Task: estimate the PBEsol result for V2Se5 (Cmmm).
Answer: max. atomic spin moment m_s 0.643 μ_B and energy relative to the I4/mmm phase -130.3 meV/atom

Q: What does PBEsol+U give for FeScLa2O6 (R-3) (at a pressure of 10 GPa)?
A: The max. atomic spin moment m_s is 4.059 μ_B.

Q: What does PBEsol give for AlInPAs (Pm) (-1.5% [010] uniaxial strain)?
A: The effective mass of electrons is 0.09 mₑ.

Task: estimate the SevenNet-l3i5 (machine-learned potential) result for Al8Cu4Y (I4/mmm) (biaxially strained by -1% in the (100) plane).
Answer: atomic volume 15.2 A^3/atom